We ran RPBE//rev-vdW-DF2 on CH3CNHCH3* dissociation to CH3CNHCH2* + H* on the CoSi2(110) surface exposing both Co and Si (remark: not checked against measurements) and found that its reaction energy E_rxn, non-interacting separate adsorbates is 0.15 eV.
When the reaction Si-O + H2S → Si-SH + H-O of one molecule with one Si-O bond in OSG (SiCOH) with one methyl group per Si atom (modeled as Si22C22O33H66) (cleavage of one 1.65 Å bond chosen for a low-lying product, between an attacked Si bonded to 3 O and 1 C and a leaving O bridging 2 Si at an angle of 128°) is calculated with PBE0-D3(BJ) on r²SCAN+rVV10 geometries (remark: the same calculation in r2SCAN+rVV10 missed its lab check on reaction energies; the glass is a bond-switching model), the reaction energy relative to the gas-phase molecule and the pristine glass (negative = exothermic) is -0.02 eV.
When the reaction SiH2Cl2 → SiH2Cl* + Cl* (dissociative adsorption) on bare Pd(111) (1.05 nm² cell) is calculated with r²SCAN+rVV10 (remark: not checked against measurements; other bonds change too; r2SCAN+rVV10's magnetism here may be an artefact), the energy of reaction, from isolated reactants to product is -2.32 eV.
We ran HSE06-D3(BJ)//r²SCAN+rVV10 on the etch step (*C)3SiH + Cl(g) → (*C)3Si• + HCl(g) (Cl• taking H) on H-covered 4H-SiC(0001) with one adatom bound to each topmost Si (A_cell = 0.98 nm²) (remark: not checked against measurements; on the hexagonally stacked one of this polytype's two terraces; without the halogen atom's spin-orbit coupling) and found that its reaction energy ΔE_r (free reactants → free products) is -0.58 eV.
We ran HSE06-D3(BJ)//r²SCAN+rVV10 with a ωB97M-V cluster correction on the etch step OH(g) → OH (on the site's own Si and its neighbour Si), with the surface's Si-Si parted (the first reaction of OH• near the Si-Si back bond of (*Si)(*SiH)2Si(OH)) on (110) surface of silicon with one H atop every top-layer Si atom (1.25 nm² slab cell) (remark: not checked against measurements) and found that its reaction energy referenced to the separated reactants is -2.00 eV.
When the reaction Ir(hfac)(CO)2* + O* → Ir(CF3C(O)CC(CF3)O)(CO)2* + OH* on Ir(100) (hfac: hexafluoroacetylacetonate) is calculated with optB88-vdW//rev-vdW-DF2 (remark: this method puts whole depositions too far uphill), the reaction energy E_rxn, non-interacting separate adsorbates is -0.37 eV.
We ran RPBE//r²SCAN+rVV10 on the ligand transfer F* + Hacac → acac* + HF, which hands acac to a top Li atom (originally bonded to 5 F) on LiF(100) facet (1.18 nm² slab cell) (remark: not checked against measurements; other bonds change too) and found that its E(adsorbed products) − E(separated reactants) is 1.63 eV.
We ran RPBE//rev-vdW-DF2 on the reaction HCHO* → HCO* + H* on Mo(110) precovered with 1.1 PhMe per nm² (1.75 nm² cell) (remark: not checked against measurements) and found that its reaction energy E_rxn, non-interacting separate adsorbates is -0.42 eV.
When the reaction Si-C + CH3OH → Si-OCH3 + H-C of one molecule with one Si-C bond in hydrogenated amorphous SiC with 42 atomic percent hydrogen (simulated as Si40C44H60) (average of 3 typical bonds) is calculated with r²SCAN on r²SCAN+rVV10 geometries (remark: the same calculation in r2SCAN+rVV10 missed its lab check on reaction energies; the glass is a bond-switching model), the reaction energy relative to the gas-phase molecule and the pristine glass (negative = exothermic) is 1.37 eV.
When CCHCH2CHCCHCH2CO* → CCHCH2CHCCHCHCO* + H* on Pt(111) is calculated with optB88-vdW//rev-vdW-DF2 (remark: not checked against measurements), the reaction energy E_rxn, non-interacting separate adsorbates is -0.06 eV.
We ran rev-vdW-DF2//r²SCAN+rVV10 on the etch step *AlF2 + *O + HF(g) + H2O(g) → *AlF2-F + *O-H + H2O(g) (HF splitting its H-F bond over AlF2 and O, with H2O as the proton's relay) on fluorinated (0001) surface of α-Al2O3, with terminal and bridging F at 5.1 and 5.1 nm⁻² respectively (A_cell = 1.37 nm²) (remark: not checked against measurements; other bonds change too; the product isn't quite the equation's) and found that its reaction energy ΔE_r (free reactants → free products) is -0.30 eV and its final-state energy relative to the separated reactants (products still adsorbed) is -1.39 eV.
When the reaction Si-N + H2S → Si-SH + H-N of one molecule with one Si-N bond in a-SiOCN containing 11 at.% H (Si40O40N18C10H14 cell) (at one 1.74 Å bond picked for a low transition state, with the attacked Si bonded to 1 O, 1 N and 2 C, and the leaving N to 1 H and 2 Si at angles of 113° and 121° to the bond) is calculated with r²SCAN+rVV10 (remark: this method missed its lab check on reaction energies; the glass is a bond-switching model; the attacked bond doesn't fully break), the reaction energy relative to the gas-phase molecule and the pristine glass (negative = exothermic) is 0.19 eV.
We ran RPBE//rev-vdW-DF2 on the reaction SiClN(CH3)2* → N(CH3)2* + SiCl* on Si-terminated Mo5Si3(110) (remark: not checked against measurements) and found that its reaction energy E_rxn, non-interacting separate adsorbates is -0.15 eV.
We ran optB88-vdW//rev-vdW-DF2 on cyclo[CH2CH2CH2CH2CHCH]* → cyclo[CH2CH2CH2CHCHCH]* + H* on Si/Ti-terminated Ti5Si3(0001) (remark: not checked against measurements; the program warned about an electronic state) and found that its reaction energy E_rxn, non-interacting separate adsorbates is -0.94 eV.
We ran RPBE//rev-vdW-DF2 on the reaction BH3* + Br* → BH2* + HBr* on the W(110) surface (remark: not checked against measurements) and found that its reaction energy E_rxn, non-interacting separate adsorbates is 2.08 eV.
We ran RPBE//rev-vdW-DF2 on the Langmuir–Hinshelwood reaction between HfBr4* and H* giving HfBr3* and HBr* on Si-terminated HfSi(210) (axis convention b < c < a) (remark: this method puts whole depositions too far uphill) and found that its reaction energy E_rxn, non-interacting separate adsorbates is 1.24 eV.